Calculations on the reaction CH3OH* → CH2OH* + H* on Ir(111) precovered with 1.9 (EtCp) per nm² (1.61 nm² cell) with r²SCAN+rVV10//rev-vdW-DF2 (remark: the same calculation in rev-vdW-DF2 missed its lab check on clean surfaces' barriers; any barrier to entering the layer is left out) yield a saddle-point energy with respect to the gaseous reactant of 0.01 eV. With PBEsol ΔSCF on r²SCAN+rVV10 geometries, we obtain for an N atom (in a molecule with no bond to the surface; bonded to 2 C and Sn; one of 3 alike) of intact adsorbed Sn(NMe2)4 on α-cristobalite SiO2(101) with 2.4 OSiMe3 and 2.4 OH per nm² (coverage 0.61 per nm²) (remark: its lab check passed, but had no case like this; one of several forms of this termination; at best metastable, as a reacted form is lower) a binding energy E<sub>b</sub> of the nitrogen 1s level with respect to the vacuum level of the surface without adsorbates (calibrated to one measured line) of 402.95 eV. Calculations on Al[N(CH<sub>3</sub>)<sub>2</sub>]2 adsorbed on NiAl(100) terminated by a layer of Al atoms with rev-vdW-DF2 yield a smallest bond length between Al of the adsorbate and Ni of the surface of 2.60 Å, a shortest adsorbate-surface Al-Al bond length of 2.62 Å, a smallest bond length between N of the adsorbate and Al of the surface of 2.09 Å, an Al–N bond length in the adsorbate of 1.94 Å and a C–N bond length in the adsorbate of 1.48 Å. With binary-encounter-Bethe (BEB) theory on G0W0 levels//ωB97X-D3(BJ), we obtain for gaseous GeHI2 (name: diiodogermyl radical) (remark: not checked against measurements) an electron-impact total ionization cross section (TICS) at 70 eV of 15.1 Å², an electron-impact total ionization cross section (TICS) at 100 eV of 13.6 Å², an electron-impact total ionization cross section (TICS) at 200 eV of 9.70 Å², an electron-impact total ionization cross section (TICS) at 500 eV of 5.24 Å² and an electron-impact total ionization cross section (TICS) at 1000 eV of 3.07 Å². Calculations on (001)-oriented polar orthorhombic ZrO<sub>2</sub> (space group Pca2_1) between short-circuited nitrogen-terminated TiN(111) electrodes (8 cation planes across the film, misfit taken up by straining the rock-salt TiN, abrupt single-domain approximation, P measured from cubic fluorite, planes indexed from the interface at the tail of P) with r²SCAN+rVV10 (remark: not checked against measurements; an electrode reconstructed) yield an average Bader charge of the cations in cation plane 1 of 2.64 e, an average Bader charge of the cations in cation plane 2 of 2.68 e, an average Bader charge of the cations in cation plane 3 of 2.68 e, an average Bader charge of the cations in cation plane 4 of 2.68 e, an average Bader charge of the cations in cation plane 5 of 2.68 e and an average Bader charge of the cations in cation plane 6 of 2.68 e. With ωB97M-V/C-PCM//B3LYP-D4, we obtain for the rupture of the Si–N bond of Si(NHSiH<sub>3</sub>)(OH)<sub>2</sub>-NHSiH<sub>3</sub> (a molecular model of silicon nitride) by the HF<sub>2</sub>⁻ anion together with the NH<sub>4</sub>⁺ cation in water (associative route in 1 M pre-associated etchant with 3 extra explicit solvent waters, an alternative to the lowest-lying route located) (remark: this method missed its lab check; ωB97M-V's Si-N barriers are far below those from measured etch rates) a free energy of activation ΔG<sub>act</sub> (25 °C, max. rise from reactants or any prior minimum) of 58.0 kJ mol⁻¹. With HSE06, we obtain for W on Hf's site in HfO2 in Pca21 (charge -3, spin 1/2, about C1 symmetry, nucleus: W with 5 O at 2.03 to 2.32 Å and 1 Hf at 2.92 Å, part of the defect and with the most spin) (remark: the electron may be partly the host's own) a net spin within the atom's Voronoi cell of 0.846 electrons, a spin-up minus spin-down s occupation in the atom's PAW sphere of 0.071 electrons, a N<sub>p</sub>↑ − N<sub>p</sub>↓ in the atom's PAW sphere of 0.001 electrons and a d-projected spin magnetization within the atom's PAW sphere of 0.767 electrons. With HSE06, we obtain for F on O's site next to interstitial H in alpha-quartz GeO2 in P3121 (charge +1, spin 1/2, about C1 symmetry, nucleus: H with 1 O at 0.99 Å, part of the defect, 2.47 Å from the atom with the most spin) (remark: this charge is never the stable one) a smallest-magnitude principal value of the ¹H hyperfine tensor of 1.20 MHz, an intermediate-magnitude principal value of the ¹H hyperfine tensor of 8.33 MHz and a ¹H HFC A<sub>zz</sub> (principal value of largest magnitude) of 17.8 MHz. With rev-vdW-DF2, we obtain for a single W adatom on 1.5%-biaxially-tensile-strained graphene (remark: the same calculation in r2SCAN+rVV10 missed its lab check on barriers; relaxed in another spin state, of nearly the same energy; assumes that the spin changes freely along the path; functionals disagree on its spin) an E<sub>d</sub> (hopping, easiest direction) of 0.154 eV. With r²SCAN, we obtain for an O atom (bonded to 1 In, 1 Ga and 2 Zn at 1.83 to 2.21 Å) in amorphous phase of In-Ga-Zn-O with 3:2:1 cation stoichiometry (pristine, quenched model 8) (remark: such values missed their lab check; a learned potential made the glass) a C_Q (e²qQ/h) of ¹⁷O of -4.08 MHz and an electric-field-gradient (EFG) asymmetry η of 0.19. Calculations on phosphorus incorporated on the oxygen sublattice in rhombohedral ZnInGaO<sub>4</sub> (zinc indium gallium oxide) in R3m, rhombohedral (Wyckoff 3a site with 3 Ga neighbours, mean distance 1.91 Å, chemical potentials set to the elemental phases) with rev-vdW-DF2 with HSE06 band edges (remark: a lower state may be missing; an unsure finite-size correction; not checked against measurements) yield an E<sub>form</sub> (E<sub>F</sub> at midgap) of 2.14 eV and an energetically most favorable charge state, Fermi level halfway between VBM and CBM of 5 e. With PBEsol, we obtain for V_Pd on PdSi(011) (MnP prototype, Si termination) (bulk-terminated, minimum-surface-energy termination) (remark: not checked against measurements; its lowest form is Si vacancy plus Si on Pd's site; this ideal face wouldn't be stable in equilibrium) an effective formation energy with chemical potentials set by the stoichiometric bulk crystal at 300 °C of 0.42 eV. With RPBE on r²SCAN geometries, we obtain for the Te primary knock-on atom (PKA) in Sb<sub>2</sub>Te<sub>3</sub> (tetradymite structure, 3 bonded Sb neighbours, 140-atom simulation cell, 0 K, lattice from r2SCAN+rVV10, PKA velocity along [-0.48 1 -0.52 -0.01], misaligned 46° from the nearest bond direction, straight-line closest approach 0.2 Å to the Te atom 4.3 Å downstream, single MD trajectory after a 14.3 eV recoil) (remark: not checked against measurements) a stored energy of the relaxed damage of 3.27 eV. Calculations on gaseous TeMe(vinyl) (name: methyl(vinyl)tellurium) with G0W0@ωB97X-D3(BJ)//ωB97X-D3(BJ) yield an electron binding energy of occupied level 1, numbered downward from the highest with degenerate levels taken together of 7.7 eV. With B2GP-PLYP-D3(BJ)//ωB97X-D3(BJ), we obtain for the gas-phase dissociation ScPhCl2 → ScPhCl + Cl (remark: not checked against measurements) a D_0 of 5.31 eV. Calculations on a gold substitutional next to a gallium substitutional in Si (charge -1, spin 1/2, about Cs symmetry, nucleus: Au with 3 Si at 2.36 to 2.39 Å and 1 Ga at 2.65 Å, part of the defect, 2.39 Å from the atom with the most spin) with HSE06 yield a net spin within the atom's Voronoi cell of 0.184 electrons, a spin-up minus spin-down s occupation in the atom's PAW sphere of -0.003 electrons, a N<sub>p</sub>↑ − N<sub>p</sub>↓ in the atom's PAW sphere of 0.083 electrons and a d-projected spin magnetization within the atom's PAW sphere of 0.046 electrons. With r²SCAN ΔSCF on HSE06 geometries, we obtain for an N atom (bonded to 3 Si at 1.75 to 1.78 Å; 2.4 Å from the defect's centre; 1.7 Å into the amorphous Si3N4 from the interface) at an N vacancy (charge +1; 1.6 Å into the amorphous Si3N4 from the interface) in a stack of Si3N4 on Si(001) (remark: atoms' shifts narrowly missed their lab check; one small model of the interface) a ΔBE (N 1s, same atom, with defect minus without) of 0.45 eV. Calculations on SiMe3(NHSiMe3) adsorbed on Ge(100)-(2×1), with one OH and one H on each dimer, and every OH on the same side of the row (not dissociated, surface concentration 0.78E14 cm-2) with rev-vdW-DF2//r²SCAN+rVV10 (remark: not checked against measurements) yield an adsorption energy E<sub>ads</sub> (negative = exothermic) of -0.86 eV. With r²SCAN, we obtain for titanium diffusion via vacancies in hexagonal ZrB<sub>2</sub> (zirconium boride) in P6/mmm, hexagonal (substituting for Zr, as a complex with a vacant Zr site) (remark: this method missed its lab check; may not be converged with the cell's size) an activation energy of diffusion at a fixed vacancy concentration of 5.75 eV. Calculations on manganese incorporated on the gallium sublattice next to a nitrogen-site vacancy in GaN (gallium nitride) (-1 charge state, S = 2, near-C1 symmetry) with r²SCAN on HSE06 geometries (remark: may be spin-contaminated) yield a total spin-up minus spin-down population of the Ga atoms of -0.20 electrons, a total spin-up minus spin-down population of the Mn atoms of 4.12 electrons and a total spin-up minus spin-down population of the N atoms of 0.08 electrons. Calculations on the reaction Mo(C6H6)2(g) + 13/2 N2H4(g) → MoN(s) + 12 HCN(g) + 13 H2(g) with optB88-vdW//rev-vdW-DF2 (remark: this method missed its lab check, putting depositions too far uphill) yield a ΔE<sub>rxn</sub> (electronic) of 10.42 eV, a reaction free energy at 200 °C with each gas at 1 bar of -5.12 eV, a reaction free energy at 300 °C with each gas at 1 bar of -7.61 eV and a reaction free energy at 400 °C with each gas at 1 bar of -10.13 eV. Calculations on gaseous GeCl2(NCMe) (name: (acetonitrile)dichlorogermanium) with binary-encounter-Bethe (BEB) theory on G0W0 levels//ωB97X-D3(BJ) (remark: this method missed its lab check) yield a maximum total electron-impact ionization cross section of 17.7 Å². Calculations on gaseous RuO(CH3O)F3 with PBE0-D3(BJ)//ωB97X-D3(BJ) yield a singlet–triplet splitting E(T) − E(S) of 20.0 kJ mol⁻¹. With r²SCAN+rVV10, we obtain for a SnSSe-on-ZrS<sub>2</sub> heterobilayer at a fractional upper-layer shift of 5/12 of the long unit-cell diagonal from the AbC CbA registry, SnSSe ordered Se-Sn-S bottom to top (strain-matched to a common lattice, stacking letters run upward with anion sites capitalized, AbC AcB falls at 1/3) (remark: not checked against measurements) a total energy relative to the AbC AcB stacking of 9.58 meV per unit cell, an interlayer distance between facing atomic planes of 3.157 Å and an electrostatic potential difference (vacuum above minus vacuum below) of -233.0 mV.